Calculated properties

HSE06 predicts that AgBSe2 [I-42d] has a theoretical least direct gap of 2.65 eV, a theoretical band gap with spin-orbit coupling of 2.60 eV, a density of 6.02 g/cm³ and an energy above competing phases of 49 meV/atom.